DFT results

[DFT (PBEsol)] W2B (I4/mcm): density of states N(E) averaged over approximately EF ± 0.2 eV = 0.578 states/eV per atom
[hybrid DFT (HSE06)] ordered GeSe0.5Te0.5, two-dimensional (2D) nanosheet, uniaxial ε = -1.5% along the shortest lattice translation: calculated smallest valence-to-conduction band gap at the same k-point = 0.991 eV, reciprocal of the direction-averaged inverse hole effective mass = 0.103 m_0
[MACE-MPA-0 (machine-learned potential)] Lu2GeO2 (I4/mmm): GH = 27.91 GPa, VRH-averaged elastic modulus E = 73.77 GPa, elastic constant C11 = 164.9 GPa, elastic constant C12 = 62.65 GPa, elastic constant C13 = 13.64 GPa, elastic constant C33 = 128.1 GPa
[DFT (r2SCAN)] TiNbRu2Co2 (Imm2): lattice parameter a = 4.773 angstrom, length of lattice vector b = 4.979 angstrom, cell length c = 6.922 angstrom, mass density = 9.302 g/cm3, nearest-neighbor distance averaged over all atoms = 2.535 angstrom